Simulation summary

DFT (r2SCAN) gives LiGeTaO₅ [#15] a volumetric mass density of 5.64 g cm⁻³, an energy relative to the most stable decomposition products of 8 meV/atom and an E_coh of 5.97 eV/atom.
r2SCAN+rVV10 predicts that PtBiSb [P213] has a volumetric mass density of 12.11 g cm⁻³, an energy relative to the most stable decomposition products of 10 meV/atom, an E_coh of 4.21 eV/atom and an electronic density of states at the Fermi level N(EF) of 0.17 per eV per atom.
DFT (r2SCAN) gives LaNb3O9 [C2/m] a volumetric mass density of 5.07 g cm⁻³, an energy relative to the most stable decomposition products of 26 meV/atom and an E_coh of 6.87 eV/atom.
r2SCAN+rVV10 predicts that Bi4As2Se3 [P-3m1] has a volumetric mass density of 8.06 g cm⁻³, an energy relative to the most stable decomposition products of 30 meV/atom and an E_coh of 2.95 eV/atom.
In experiments on MoO3 (Pnma), the density is 4.696 g/cm³ (299 K). r2SCAN+U predicts that α-MoO3 [Pnma] has a volumetric mass density of 4.61 g cm⁻³ and an energy relative to the most stable decomposition products of 29 meV/atom.
DFT (r2SCAN) predicts that Zr₆O [#162] (spin polarization neglected) has a volumetric mass density of 6.53 g cm⁻³, an E_coh of 6.14 eV/atom and an electronic density of states at the Fermi level N(EF) of 0.57 per eV per atom.
r2SCAN+rVV10 gives Hf₃Sn [#139] a volumetric mass density of 12.62 g cm⁻³, an energy relative to the most stable decomposition products of 12 meV/atom, an E_coh of 6.18 eV/atom and an electronic density of states at the Fermi level N(EF) of 0.55 per eV per atom.
DFT (r2SCAN) gives Al₂Ge₂O₇ [#162] a volumetric mass density of 3.82 g cm⁻³, an energy relative to the most stable decomposition products of 25 meV/atom and an E_coh of 5.62 eV/atom.